Within MACE-MPA-0 (machine-learned potential), Ag$_{2}$GeCdCl$_{6}$ (R3) is found to have a formation energy of -0.84 eV per atom.

Within PBEsol, Zr$_{4}$C$_{3}$O (Cmmm) is found to have a formation energy of -1.46 eV per atom.

Within PET-OMat-S (machine-learned potential), SrCa$_{2}$Cd (P4mm) is found to have a formation energy of -0.17 eV per atom.

Zr$_{2}$AlN (R3m) was studied in PBEsol, where its formation energy equals -1.18 eV per atom.

ordered Hf$_{1.5}$Zr$_{0.5}$VN$_{3}$ (P$\bar{6}$m2) was studied in rVV10, where its formation energy equals -1.40 eV per atom.

Within LDA+SOC, ZrZnCuIn (F$\bar{4}$3m) is found to have a formation energy of -0.19 eV per atom.

Within r2SCAN, LiTaOsSn (F$\bar{4}$3m) is found to have a formation energy of -0.36 eV per atom.

Within LDA, ordered LiTa$_{0.5}$Nb$_{0.5}$O$_{2}$ (P$\bar{6}$m2) (m/n superlattice, m = 1, n = 1) is found to have a formation energy of -2.75 eV per atom.

ordered Ga$_{0.6}$Al$_{0.4}$As$_{0.8}$Sb$_{0.2}$ (Cm) was studied in LDA (remark: doubtful: it includes the strain energy of another functional's geometry), where its formation energy equals -0.31 eV per atom.

CaP (calcium monophosphide) (P$\bar{6}$m2) was studied in LAK (remark: doubtful: it includes the strain energy of another functional's geometry), where its formation energy equals -1.19 eV per atom.

Within optB88-vdW, MnCuAl (P4/nmm) (remark: doubtful: it includes the strain energy of another functional's geometry) is found to have a formation energy of -0.22 eV per atom.

KHF$_{2}$ (potassium bifluoride) (R$\bar{3}$m) was studied in HSE06, where its formation energy equals -2.37 eV per atom. In experiments on KHF2 (I4/mcm), the formation enthalpy is -927.7 kJ/mol (298.15 K).

Hf$_{4}$ZnGeC$_{2}$ (P$\bar{6}$m2) was studied in HSE06 (remark: doubtful: it includes the strain energy of another functional's geometry), where its formation energy equals -0.76 eV per atom.

KBaLaWO$_{6}$ (F$\bar{4}$3m) was studied in PBEsol, where its formation energy equals -2.76 eV per atom.

InB3P2As2 (P3m1) was studied in r2SCAN, where its formation energy equals -0.15 eV per atom.

RbSnInCl6 (P312) was studied in HSE06, where its formation energy equals -1.39 eV per atom.